Computed values

crystal & symmetry & case & theory & remark & result \\
\hline
IrPdSi & P4/nmm, #129 & on the lattice of IrNiSi & PBEsol & - & electronic DOS in a window of about ±0.2 eV centered on the Fermi energy 0.565 states/eV per atom \\
hcp iron & - & +2.4% shear strain between [11-20] and [1-100] & r2SCAN & - & average nearest-neighbour interatomic distance 2.378 Å; distance from iron to the closest atom in its first coordination shell 2.378 Å; longest Fe–X distance (X = first-shell neighbor) 2.459 Å \\
Zr4Ti3Mn5V4 & I4mm, #107 & - & PBEsol & doubtful & largest on-site spin moment 0.545 μ_B \\
RaMoF6 & R-3m, #166 & +2% biaxial strain in the (11-20) plane, other dimensions held & mBEEF & - & largest on-site spin moment 1.739 μ_B \\
C7H7ClO4 & P-1, #2 & at 1 GPa & r2SCAN+D3(BJ) & doubtful & average electron effective mass 6.12 m0 \\
C8H5IN2O6 & P-1, #2 & - & rVV10 & - & ρ 2.231 g/cm3; average nearest-neighbour interatomic distance 1.257 Å; a 4.836 Å; unit-cell edge length b 9.442 Å; c-axis length 12.20 Å; first-shell ⟨d⟩ at the I site 2.108 Å \\
HfPtO4 & Cmmm, #65 & started as P2/m & sX-LDA & doubtful: it includes the strain energy of another functional's geometry & energy relative to the I41md phase -18.85 meV per atom \\
ordered Mg0.2Cd0.8S0.8Te0.2 & R3m, #160 & +1.2% uniaxial strain along [0001] & HISS & - & computed minimum direct band gap 1.118 eV; strain energy Es 0.840 meV per atom; σ (uniaxial, tension positive) 0.864 GPa \\
NaHf2N3 & P-3m1 & - & PET-OMAD-S+D3(BJ) (machine-learned potential) & - & elastic stiffness coefficient c44 57.05 GPa; isotropic Poisson ratio (VRH) 0.233; vL (polycrystal) 5.348 km s⁻¹; polycrystalline transverse sound velocity 3.155 km s⁻¹; θD^el 454.1 K \\
TiNb2Ge2 & P4/mbm, #127 & - & r2SCAN & - & formation energy per atom -0.62 eV/atom \\
indium niobate & P-1, #2 & - & HSE06 & - & ΔE vs. P2/c order 73.82 meV per atom \\
Ag2MnWO6 & R3, #146 & - & SevenNet-0+D3(BJ) (machine-learned potential) & - & incompressibility 95 GPa \\
Sc6CoZn5 & Immm & - & r2SCAN & - & mean atomic volume 17.9 A^3/atom \\
KBa2O6Br & R-3 & - & MACE-MPA-0 (machine-learned potential) & doubtful & incompressibility 72 GPa \\
Nb3Si2 & P4/mbm, #127 & at 5 GPa & SCAN & - & computed electronic band gap 0.00 eV \\
NbRhCoCu & F-43m, #216 & - & r2SCAN & - & mean atomic volume 13.3 A^3/atom \\
Ta6CrMo5 & Immm, #71 & -1.5% biaxial strain in the (010) plane & CHGNet 0.3.0 (machine-learned potential) & - & mean atomic volume 16.4 A^3/atom \\
BaMn2PSb & I4mm, #107 & on the lattice of BaMn2PAs & PBEsol & - & computed electronic band gap 0.00 eV \\
Na3Ba3As2Bi & P-62m, #189 & at 3 GPa & HSE06 & - & mean atomic volume 29.6 A^3/atom \\
ordered HfS0.2Se0.8Te & P3m1, #156 & - & r2SCAN+rVV10 & - & mean atomic volume 27.6 A^3/atom \\
MgTi2C & R-3m, #166 & - & r2SCAN & - & mean atomic volume 15.4 A^3/atom \\
K4Au4SnPb & C2, #5 & - & AM05 & - & electronic DOS in a window of about ±0.2 eV centered on the Fermi energy 0.286 states/eV per atom \\
TaS & P63/mmc & - & vdW-DF2 & - & electronic DOS in a window of about ±0.2 eV centered on the Fermi energy 0.701 states/eV per atom; avg. Fermi velocity vF 5.466 10⁵ m/s; Hill shear modulus 70.51 GPa; modulus of elasticity (Hill average) 183.7 GPa; elastic stiffness coefficient c11 214.0 GPa; elastic stiffness coefficient c12 119.2 GPa \\
Mn5Sn2Si & Cmmm, #65 & - & PET-OMat-S (machine-learned potential) & - & mean atomic volume 13.3 A^3/atom \\